{"formula": "Ca8IrGa2", "sg": "C2/m", "xc": "r2SCAN", "C_abs/V of a small sphere in water (400–700 nm) [μm²/μm³]": 27, "C_abs/V of a small sphere in water (700–1350 nm) [μm²/μm³]": 6.6}
{"formula": "hexagonal Sc4AlC2Bi", "sg": "P-6m2", "xc": "r2SCAN", "C_abs/V of a small sphere in water (400–700 nm) [μm²/μm³]": 19, "C_abs/V of a small sphere in water (700–1350 nm) [μm²/μm³]": 6.2}
{"formula": "orthorhombic Nb12Zn3Sn", "sg": "Pmmm", "xc": "r2SCAN", "C_abs/V of a small sphere in water (400–700 nm) [μm²/μm³]": 12, "C_abs/V of a small sphere in water (700–1350 nm) [μm²/μm³]": 4.1}
{"formula": "monoclinic Sc4PTe2Se", "sg": "P2/m", "xc": "r2SCAN", "C_abs/V of a small sphere in water (400–700 nm) [μm²/μm³]": 16, "C_abs/V of a small sphere in water (700–1350 nm) [μm²/μm³]": 11}
{"formula": "orthorhombic YZrRh", "sg": "Pnma", "xc": "r2SCAN", "C_abs/V of a small sphere in water (400–700 nm) [μm²/μm³]": 14, "C_abs/V of a small sphere in water (700–1350 nm) [μm²/μm³]": 6.5}
{"formula": "monoclinic Ca4SnBi2", "sg": "C2/m", "xc": "r2SCAN+rVV10", "C_abs/V of a small sphere in water (400–700 nm) [μm²/μm³]": 16, "C_abs/V of a small sphere in water (700–1350 nm) [μm²/μm³]": 2.5}
{"formula": "tetragonal Sr2Cu4Ga3Ge", "sg": "P-4m2", "xc": "r2SCAN", "C_abs/V of a small sphere in water (400–700 nm) [μm²/μm³]": 28, "C_abs/V of a small sphere in water (700–1350 nm) [μm²/μm³]": 4.0}
{"formula": "orthorhombic SrIrGe2", "sg": "Cmcm", "xc": "r2SCAN", "C_abs/V of a small sphere in water (400–700 nm) [μm²/μm³]": 20, "C_abs/V of a small sphere in water (700–1350 nm) [μm²/μm³]": 8.8}
{"formula": "cubic Mg4Co7As6", "sg": "Im-3m", "xc": "r2SCAN", "C_abs/V of a small sphere in water (400–700 nm) [μm²/μm³]": 15, "C_abs/V of a small sphere in water (700–1350 nm) [μm²/μm³]": 4.1}
{"formula": "orthorhombic MnRhPtGa", "sg": "Pmmm", "xc": "r2SCAN", "C_abs/V of a small sphere in water (400–700 nm) [μm²/μm³]": 14, "C_abs/V of a small sphere in water (700–1350 nm) [μm²/μm³]": 5.2}
{"formula": "orthorhombic LaPtGa4", "sg": "Cmcm", "xc": "r2SCAN", "C_abs/V of a small sphere in water (400–700 nm) [μm²/μm³]": 14, "C_abs/V of a small sphere in water (700–1350 nm) [μm²/μm³]": 4.0}
{"formula": "orthorhombic V2W5Mo", "sg": "Pbam", "xc": "r2SCAN", "C_abs/V of a small sphere in water (400–700 nm) [μm²/μm³]": 11, "C_abs/V of a small sphere in water (700–1350 nm) [μm²/μm³]": 4.1}